{"formula": "trigonal CdI2", "sg": "P-3m1", "case": "isolated sheet, 3-layer-thick film", "xc": "mBEEF", "mean electron mass [m_e]": 0.49}
{"formula": "monoclinic CsRbAg6S4", "sg": "C2/m", "xc": "mBEEF", "mean electron mass [m_e]": 0.53}
{"formula": "(101)-oriented tetragonal TiBi2 surface", "sg": "I4/mcm", "case": "8.9 Å slab", "xc": "r²SCAN+rVV10", "density of states within about 0.2 eV of the Fermi level [states/eV per atom]": 0.684}
{"formula": "tetragonal ZrFe4Si2", "sg": "P42/mnm", "xc": "PET-OMat-S (machine-learned potential)", "energy of formation [eV/atom]": -0.51}
{"formula": "monoclinic LiAuP2", "sg": "C2/m", "xc": "r²SCAN", "mean electron mass [m_e]": 0.21}
{"formula": "MgNiSi", "sg": "Pnma", "case": "(010) surface, 9.9 Å film", "xc": "HSE06", "remark": "doubtful: it includes the strain energy of another functional's geometry", "surface energy [J/m2]": 1.49}
{"formula": "bcc V", "case": "Y_V center, 1 out of 32", "xc": "SevenNet-0 (machine-learned potential)", "substitution energy [eV]": 3.08}
{"formula": "orthorhombic CuSbS", "sg": "Pnma", "case": "Nb_Sb center, 1 out of 8", "xc": "PBEsol", "remark": "doubtful", "substitution energy [eV]": 1.22}
{"formula": "CaPtGe", "sg": "P-62m", "xc": "PBEsol", "bulk modulus [GPa]": 98}
{"formula": "monoclinic Ga3AlP2As2", "sg": "Pm", "case": "Si_P center (next to 4 Ga), 1 out of 8", "xc": "r²SCAN", "lattice constant a [Å]": 5.573, "lattice constant b [Å]": 3.939, "lattice constant c [Å]": 7.881, "mean distance from the doped site to its 4 nearest neighbours [Å]": 2.380, "change in volume per atom [%]": 0.540}
{"formula": "(11-20)-oriented trigonal CsScCdBr6 surface", "sg": "P312", "case": "3.5 Å slab", "xc": "HSE06", "remark": "doubtful: it includes the strain energy of another functional's geometry", "surface energy [J/m2]": 0.09}
{"formula": "(111)-oriented cubic Y6In2C surface", "sg": "Fm-3m", "case": "5.6 Å slab", "xc": "HSE06", "calculated band gap [eV]": 0.00}
{"formula": "(100)-oriented orthorhombic Ba2SrAg surface", "sg": "Pnma", "case": "8.5 Å slab", "xc": "HSE06", "calculated band gap [eV]": 0.00}
{"formula": "orthorhombic ordered Ta0.75Nb0.25W", "sg": "Pmmm", "case": "Sc_Ta center (site 1 of 2), 16.7% Sc doping", "xc": "WC", "density of states within about 0.4 eV of the Fermi level [states/eV per atom]": 0.890}
{"formula": "orthorhombic Zr3B4", "sg": "Immm", "xc": "PBEsol", "volume [Å³/atom]": 11.8}
{"formula": "Rh2Co", "case": "(0001)-oriented slab, ~13 Å slab cut parallel to {111} of the cubic parent structure, with Ag occupying the outermost Rh sites", "xc": "LDA", "remark": "doubtful", "net moment [μB/atom]": 0.74}